Calculations on the (001) surface of CoNiGeSi (P21) (9.0 Å film) with PBE yield a work function of 4.6 eV.

Calculations on neutral Vac_O (next to 2 Ge and 1 Si) in ordered Ge₀.₅Si₀.₅O₂ (P4̄2₁m) (24-atom cell, from the pure elements) with MACE-MPA-0 (machine-learned potential) yield a formation energy of 4.9 eV.

With PET-OMat-S (machine-learned potential), we obtain for TiSnS₄ (C2/m) (remark: doubtful: it includes the strain energy of another functional's geometry) a formation energy of -0.7 eV/atom.

With PBE, we obtain for neutral Ge_Sn (site 1 of 2) in ordered Sn₀.₅Ge₀.₂₅Si₀.₂₅O₂ (Pmmm) (24-atom cell, from the pure elements) a formation energy of 0.0 eV.

With r²SCAN, we obtain for ordered BaZn₀.₂₅Cd₀.₇₅OSe (Pm) a calculated band gap of 1.0 eV.

Calculations on a (010)-oriented surface of Ba₃P₄ (Fdd2) (4.6 Å film) with r²SCAN yield a mean distance to the nearest neighbour of 2.629 Å, a distance between the film's outermost nuclei of 2.979 Å and a shortest distance between two atoms of 2.256 Å.

Calculations on LuGe₂NbO₈ (I4̄m2) with r²SCAN yield a bulk modulus of 206 GPa.

Calculations on Ca3Ag3AsP2 (P-62m) with PBEsol yield an elastic Debye temperature of 355.7 K.

Calculations on a (0001)-oriented surface of FeCo₂ (P3̄m1) (6.1 Å film) with MEAM (force field) yield a surface energy of 2.0 J/m2.

With PET-OMAD-S (machine-learned potential), we obtain for TiSi (Cmmm) a formation energy of -0.6 eV/atom. In experiments on TiSi (orthorhombic, Pnma), the formation enthalpy is -39.2 kcal/mol.

With LDA, we obtain for a neutral Ga-on-As antisite in CuAu-ordered GaAlAs2 (P-4m2) (32-atom cell, from the pure elements) a formation energy of 2.6 eV.

With PBE, we obtain for neutral Oᵢ in cubic Laves phase HfFe₂ (24-atom cell) a density of states within about 0.4 eV of the Fermi level of 0.830 states/eV per atom, a spin polarisation near the Fermi level of -14.74 %, a net spin moment of the cell of 25.39 μB and a largest spin moment on one atom of 1.956 μB.

Calculations on ordered Hf₀.₅Zr₀.₅Cl₄ (P2) with revPBE (remark: doubtful: it includes the strain energy of another functional's geometry) yield an energy of mixing from HfCl4 and ZrCl4 in the P2/c structure of -0.157 meV/atom.

With LDA, we obtain for Heusler TiCo₂Sn (remark: doubtful) a density of states within about 0.2 eV of the Fermi level of 0.341 states/eV per atom.

With r²SCAN, we obtain for a (100)-oriented surface of ordered Ta₀.₂₅Nb₀.₇₅N (Imm2) (7.3 Å film) a work function of 4.3 eV.

Calculations on neutral Ni_Si (next to 1 Co and 3 Ni) in CoNi₂Si₆ (P3̄m1) (36-atom cell) with PBEsol yield a density of states within about 0.4 eV of the Fermi level of 0.272 states/eV per atom.